Task: estimate the DFT (r2SCAN) result for a Ga atom (neighbours O at 1.84, 1.86 and 1.88 Å; H at 1.58 Å; nearest metal Ga at 3.22 Å; 1.58 Å from the defect) at an O vacancy holding one H (charge -1; as H on metal; the missing O was bonded to 2 In and 1 Ga; nearest metals Ga at 1.6 Å, In at 2.3 Å, Ga at 3.3 Å, In at 3.6 Å and In at 3.7 Å) in a-InGaZnO4 at a low density of 4.75 g/cm³ (remark: not checked against measurements; a learned potential made the glass; metals trap two of the electrons, and in HSE06 such forms are almost never as stable as charge +1; without the cell's charged background, about 0.2 eV higher per unit of positive charge; with the core hole its sign may differ).
Answer: initial-state contribution to the Ga 1s binding energy shift from the average over Ga atoms in the defect-free film 0.01 eV and initial-state chemical shift of the Ga 1s XPS binding energy from the same atom's defect-free value 0.18 eV